First-principles data

We ran PET-OMat-S (machine-learned potential) on LiAgB₂C₂ [P3̄m1, trigonal] and found that its lowest optical phonon at the zone centre (negative if imaginary) is -70.86 cm⁻¹.
When Ge2ZnO3 [P4mm] is calculated with DFT (LDA), the hole mass (harmonic mean over directions) is 0.871 m_e.
We ran DFT-PBEsol on AuI [P6₃mc, hexagonal] and found that its density is 8.324 g/cm³, its lattice constant a is 4.518 Å and its mean distance from the Au site to its 4 nearest neighbours is 2.759 Å. Experimentally, AuI (P42/ncm) has a density of 8.25 g/cm³ (293 K, pycnometry).
We ran PET-OMAD-S (machine-learned potential) on SnGeSi₄N₈ [Pm, monoclinic] and found that its shear modulus (Hill average) is 77.51 GPa, its Young's modulus (Hill average) is 201.8 GPa, its Poisson's ratio (Hill average) is 0.302, its Vickers hardness (empirical estimate) is 11.70 GPa, its longitudinal speed of sound in a polycrystal is 8.030 km/s and its transverse speed of sound in a polycrystal is 4.278 km/s.